First-principles data

Calculations on the (010) surface of Ga4BNP4 [Cm] (7.2 Å film) with MACE-MPA-0 (machine-learned potential) yield a surface energy of 0.53 J m⁻².

With BEEF-vdW, we obtain for the zirconium titanium selenide Zr3TiSe8 [R-3m] (remark: doubtful: it includes the strain energy of another functional's geometry) a formation energy of -1.25 eV/atom.

Calculations on a neutral Zn-on-Mg antisite (next to 3 Ir, 1 Mg and 12 Zn) in Mg3IrZn8 [P3m1] (36-atom cell, from the pure elements) with DFT-HSE06 (remark: doubtful: it includes the strain energy of another functional's geometry) yield an E_f of 0.74 eV.

With DFT-PBEsol, we obtain for the niobium copper silicide Nb5Cu4Si4 [I4/m] a density of states within about 0.4 eV of the Fermi energy of 0.338 states/eV per atom.

Calculations on the (110) surface of Ti3TaRu4 intermetallic [P4/mmm] (6.5 Å thick film) with DFT-r2SCAN yield a density of states within about 0.2 eV of the Fermi energy of 0.724 states/eV per atom.

Calculations on a 2D sheet of strontium thorium bromide SrThBr6 with DFT-HSE06 yield an electron affinity (EA) of 3.57 eV.

With DFT-PBEsol, we obtain for Cs2AgPbBr6 [I4/m] an average volume per atom of 34.4 Å³/atom.

Calculations on the point defect Zn_Bi (6-fold site) in beta-NbBiO4 (1-in-4 replacement) with r2SCAN+D3(BJ)-ATM yield a total magnetic moment per cell of 1 μB and a maximum local spin moment of 0.199 μB.

With DFT-r2SCAN, we obtain for the neutral point defect V_Fe in gadolinium iron silicide GdFeSi [P4/nmm] (24 atoms per supercell) a density of states within about 0.4 eV of the Fermi energy of 0.610 states/eV per atom, a spin polarization near E_F of -25.67 %, a total magnetic moment per cell of 80.05 μB and a maximum local spin moment of 7.380 μB.

With r2SCAN+SOC, we obtain for the Bi2AsS (11-20) surface [R-3m] (6.0 Å thick film) a work function of 4.44 eV.

With DFT-PBEsol, we obtain for Ga substituting for Al (next to 9 Al and 3 Cu) in Ag3Cu2Al3 [R3m] (1 in 12) a density of states within about 0.4 eV of the Fermi energy of 0.276 states/eV per atom.

With DFT-r2SCAN, we obtain for Pd2Ge3 [Pnma] a density of states within about 0.4 eV of the Fermi energy of 0.234 states/eV per atom.

Calculations on GaZn2PN4 [Pmn21] with r2SCAN+D3(BJ)-ATM yield an average volume per atom of 10.5 Å³/atom.

With HISS, we obtain for the cadmium indium selenide CdIn7Se8 [P-6m2] (dopants on nearby sites) a theoretical maximum bandgap in the neighbourhood of the Fermi energy of 1.428 eV and a theoretical ε(lowest unoccupied) − ε(highest occupied) of 1.428 eV.

Calculations on the (010) surface of Zr4Co intermetallic [Ibam] (12.6 Å thick film) with DFT-PBEsol yield a density of states within about 0.2 eV of the Fermi energy of 1.400 states/eV per atom.

With DFT-PBEsol, we obtain for the neutral point defect V_O (next to 1 Fe) in lithium strontium iron oxide LiSr4Fe3O12 [Im-3m] (40 atoms per supercell) (remark: doubtful) a total magnetic moment per cell of 20.01 μB.

Calculations on the point defect Cl_Se (next to 1 Cd, 2 In and 1 Li) in lithium cadmium indium selenide LiCdInSe3 [Cm] (1-in-18 replacement) with DFT-HSE06 (remark: doubtful: it includes the strain energy of another functional's geometry) yield a substitutional energy of 0.84 eV.

With rVV10, we obtain for ZrTeS4 [P2/m] a modulus of rigidity (Hill average) of 22.21 GPa, an aggregate Young's modulus Y (VRH) of 55.32 GPa and a VRH Poisson's ratio of 0.245.

With DFT-PBEsol, we obtain for the (110) surface of CaIrGaSn intermetallic [Cmc21] (11.8 Å thick film) a theoretical energy band gap of 0.00 eV.

With TM, we obtain for In substituting for Sc (next to 3 C) in Sc8C3O [R-3m] (1 in 16) (remark: doubtful: it includes the strain energy of another functional's geometry) a substitutional energy of 1.47 eV.

Calculations on the barium titanium ruthenium oxide Ba2TiRuO6 [P4/mmm] with DFT-PBEsol yield a density of states within about 0.4 eV of the Fermi energy of 0.356 states/eV per atom.

With DFT-PBEsol, we obtain for monoclinic CoGe a density of states within about 0.4 eV of the Fermi energy of 0.683 states/eV per atom.

With DFT-PBEsol, we obtain for the point defect Pd_Ir in YIrZn intermetallic [Cmcm] (1-in-12 replacement) a density of states within about 0.4 eV of the Fermi energy of 0.489 states/eV per atom.

With DFT-HSE06, we obtain for the hafnium indium nitride Hf6In2N [P-3m1] (remark: doubtful: it includes the strain energy of another functional's geometry) a formation energy of -0.53 eV/atom.

Calculations on WVBC [Pm] with rMS-RPBEl (remark: doubtful: it includes the strain energy of another functional's geometry) yield a formation energy referenced to the Amm2 phases of VWB2 and VWC2 of 235.8 meV/atom.

With DFT-r2SCAN, we obtain for the calcium magnesium molybdenum oxide Ca2MgMoO6 [Fm-3m] an average volume per atom of 11.7 Å³/atom.

Calculations on the point defect Pb_Ga in LaCu2Ga3 intermetallic [P6/mmm] (1-in-18 replacement) with vdW-DF-cx yield a density of states within about 0.4 eV of the Fermi energy of 0.339 states/eV per atom.

With DFT-PBEsol, we obtain for the neutral point defect Zn_Hg (site 3 of 5) in ZnHg5SeTe5 [P1] (36 atoms per supercell) a theoretical ε(lowest unoccupied) − ε(highest occupied) of 0.000 eV.

With DFT-r2SCAN, we obtain for the (100) surface of GaAlBAs3 [Imm2] (5.6 Å film) a mean NN distance of 2.270 angstrom, a slab thickness between the outermost nuclei of 4.500 angstrom and a shortest interatomic distance of 2.034 angstrom.

With BEEF-vdW, we obtain for the zirconium niobium carbide Zr3NbC4 [Cmmm] a density of states within about 0.4 eV of the Fermi energy of 0.257 states/eV per atom.

Calculations on the neutral point defect Te_i in yttrium telluride Y8Te [P-62m] (27-atom host supercell, Y-rich regime) with DFT-r2SCAN yield an E_f of 2.10 eV.

Calculations on the (010) surface of Ca4PBr5 [C2/m] (4.2 Å film) with DFT-HSE06 yield an ionization potential (IP) of 5.11 eV.